Task: estimate the DFT-PBEsol result for Fe2CoPtNi4 in Pmmm, orthorhombic (+1.5% shear strain between [100] and [010]).
Answer: mean distance to the nearest neighbour 2.461 Å, shortest distance from Pt to its first shell of neighbours 2.510 Å and longest distance from Pt to its first shell of neighbours 2.583 Å

Q: What does DFT-PBEsol give for Ni3Fe in R-3m (+2% uniaxial strain along [11-20], other dimensions held)?
A: The mean distance to the nearest neighbour is 2.464 Å, the shortest distance from Fe to its first shell of neighbours is 2.463 Å and the longest distance from Fe to its first shell of neighbours is 2.507 Å.

Q: What does PBE+D3(BJ) give for Sb2S3 in R-3m, rhombohedral (+2.4% biaxial strain in the (0001) plane, other dimensions held)?
A: The mean distance to the nearest neighbour is 2.730 Å, the shortest distance from Sb to its first shell of neighbours is 2.688 Å and the longest distance from Sb to its first shell of neighbours is 2.897 Å.

Task: estimate the DFT-PBE result for a sheet of SnW2S5Se.
Answer: mean distance to the nearest neighbour 2.456 Å, height between the outermost atoms 3.310 Å, lattice constant a 3.301 Å, lattice constant b 18.36 Å and mean distance from the Sn site to its 6 nearest neighbours 2.718 Å

Task: estimate the DFT-PBE result for Au3PdSn4 in P2/m, monoclinic (+2% uniaxial strain along [100], other dimensions held).
Answer: mean distance to the nearest neighbour 2.845 Å, shortest distance from Au to its first shell of neighbours 2.863 Å and longest distance from Au to its first shell of neighbours 2.992 Å

Task: estimate the DFT-PBEsol result for K2TlScBr6 in Fm-3m, cubic (on the lattice of K2TlGaBr6).
Answer: mean distance to the nearest neighbour 2.894 Å and mean distance from the Sc site to its 6 nearest neighbours 2.585 Å

Task: estimate the DFT-PBE result for Ga2AlSb3 in I-4m2, tetragonal (+1.5% shear strain between [110] and [001]).
Answer: mean distance to the nearest neighbour 2.687 Å, shortest distance from Sb to its first shell of neighbours 2.684 Å and longest distance from Sb to its first shell of neighbours 2.701 Å

Q: What does DFT-PBE give for GaVO4 in Cmmm, orthorhombic (on the lattice of AlVO4)?
A: The mean distance to the nearest neighbour is 1.859 Å and the mean distance from the Ga site to its 6 nearest neighbours is 1.946 Å.

Task: estimate the DFT-PBE result for HfZrTiGeO8 in I-4, tetragonal (+3% biaxial strain in the (001) plane, other dimensions held).
Answer: mean distance to the nearest neighbour 1.915 Å, shortest distance from Hf to its first shell of neighbours 2.172 Å and longest distance from Hf to its first shell of neighbours 2.327 Å

Task: estimate the DFT-PBE result for Ti3Sn3S2O2 in C2, monoclinic (on the lattice of Ti3Ge3S2O2).
Answer: mean distance to the nearest neighbour 2.217 Å and mean distance from the Sn site to its first shell of neighbours 2.700 Å

Q: What does DFT-PBEsol give for In2GaAl3N6 in Cm, monoclinic (+1.5% biaxial strain in the (001) plane, other dimensions held)?
A: The mean distance to the nearest neighbour is 1.957 Å, the shortest distance from N to its first shell of neighbours is 1.893 Å and the longest distance from N to its first shell of neighbours is 2.178 Å.

Q: What does DFT-PBE give for ordered Zr0.5Ti0.5Si in P2_1/m, monoclinic (+1.6% biaxial strain in the (001) plane, other dimensions held)?
A: The mean distance to the nearest neighbour is 2.584 Å, the shortest distance from Si to its first shell of neighbours is 2.461 Å and the longest distance from Si to its first shell of neighbours is 2.895 Å.